Computed values

Compound, Symmetry, Case, Theory, Minimum W–W nearest-neighbor distance [Å], Minimum interatomic distance r_min for W-Rh pairs [Å], Minimum interatomic distance r_min for W-Al pairs [Å], Minimum Rh–Rh nearest-neighbor distance [Å], Minimum interatomic distance r_min for Rh-Al pairs [Å], Minimum Al–Al nearest-neighbor distance [Å]
rhodium aluminide, Pm-3m, "random distribution of W on the Rh sublattice, 2.8 defects per 100 lattice sites, i.e. 6% of the Rh sublattice", DFT-PBEsol, 2.50, 2.98, 2.52, 2.92, 2.47, 2.87